Calculated properties

With HSE06 hybrid DFT, we obtain for monoclinic LaIn₂BiSe₄ in P2/m a photon energy at which the absorption coefficient reaches 10 μm⁻¹ of 1.679 eV, a reflectivity at 589 nm of 43.87 %, a real part of the complex refractive index at 589 nm of 4.492, an extinction coefficient κ (λ = 589 nm) of 1.360, a real part of the complex refractive index at 193 nm of 0.969 and an extinction coefficient κ (λ = 193 nm) of 2.002.
Calculations on orthorhombic Pb₃CdSe₄ in Amm2 with M08-SO yield a photon energy at which the absorption coefficient reaches 10 μm⁻¹ of 3.508 eV, a reflectivity at 589 nm of 29.03 %, a real part of the complex refractive index at 589 nm of 3.336, a real part of the complex refractive index at 193 nm of 1.666 and an extinction coefficient κ (λ = 193 nm) of 2.889.
Calculations on monoclinic Pb₂HgO₂Cl₂ in C2/m (+2.4% biaxial strain in the (010) plane, other dimensions held) with rev-vdW-DF2 yield a photon energy at which the absorption coefficient reaches 10 μm⁻¹ of 3.077 eV, a reflectivity at 589 nm of 19.27 %, a real part of the complex refractive index at 589 nm of 2.564, an extinction coefficient κ (λ = 589 nm) of 0.000, a real part of the complex refractive index at 193 nm of 2.106 and an extinction coefficient κ (λ = 193 nm) of 1.648.
Calculations on rhombohedral Ag₂MnSO₆ in R3 with GGA-PBEsol yield a photon energy at which the absorption coefficient reaches 10 μm⁻¹ of 1.852 eV, a reflectivity at 589 nm of 33.35 %, a real part of the complex refractive index at 589 nm of 3.468, an extinction coefficient κ (λ = 589 nm) of 0.922, a real part of the complex refractive index at 193 nm of 1.644 and an extinction coefficient κ (λ = 193 nm) of 1.019.